Formula	Theory	Remark	Result
Rh(111) on ZnTiO3(0001) (ilmenite structure)	r2SCAN+rVV10	-	spacing 1.96 Å
ZrSi(010)/body-centered cubic W(110) interface	r2SCAN+rVV10	-	work of separation 5.21 J/m²; shortest distance across 2.50 Å; contact potential -0.417 eV
Im-3m Nb(100) on P21/c ZrO2(11-1)	r2SCAN+rVV10	-	shortest distance across 2.14 Å; interface dipole -0.174 eV
NaLuS2(0001)/SnSe2(0001) stack	r2SCAN+rVV10 with HSE06 band edges	-	valence offset (film less substrate) 0.839 eV; conduction offset (film less substrate) 2.82 eV
Ag(001) on SrF2(111) (fluorite structure)	r2SCAN+rVV10	-	spacing 2.61 Å
Ta(110)/Sr-terminated SrZrO3(010)	r2SCAN+rVV10 with HSE06 band edges	-	electron barrier 0.770 eV
P3121 Se(10-10) on I-42d CuBS2(103)	r2SCAN+rVV10	-	work of separation 0.513 J/m²; shortest distance across 2.34 Å; interface dipole -0.604 eV
InGaAs2(110) with a Sn overlayer	r²SCAN	-	interface energy 0.418 J/m²
polar orthorhombic ZrO2(100)/ZnAl2S4(100) stack	r2SCAN+rVV10 with HSE06 band edges	-	valence offset (film less substrate) -2.06 eV; conduction offset (film less substrate) 0.0335 eV
Mg(OH)2 on arsenene	r2SCAN+rVV10	-	binding energy 12.2 meV/Å²; spacing 2.64 Å; interface dipole -0.185 eV
Al(100)/CaZrO3(010) interface	r2SCAN+rVV10 with HSE06 band edges	this method failed a lab check: a barrier's change between two metals on one substrate	electron barrier 1.33 eV; hole barrier 4.31 eV
Al(100)/Pt2Si(100) interface	r2SCAN+rVV10	-	work of separation 3.21 J/m²; shortest distance across 2.43 Å; contact potential -1.08 eV
SiC(110) (F-43m)/NaHF2(11-20) stack	r2SCAN+rVV10 with HSE06 band edges	-	valence offset (film less substrate) 5.54 eV; conduction offset (film less substrate) -1.65 eV
Fm-3m Ag(100) on P21/c CaTiSiO5(100)	r2SCAN+rVV10	-	shortest distance across 2.32 Å; interface dipole 0.392 eV
La2Si2O7(011)/CaTiO3(100) stack, coincidence cell 2	r2SCAN+rVV10 with HSE06 band edges	-	valence offset (film less substrate) 0.455 eV; conduction offset (film less substrate) 3.48 eV
BAs(110) with a Zn overlayer	r²SCAN	-	interface energy 1.01 J/m²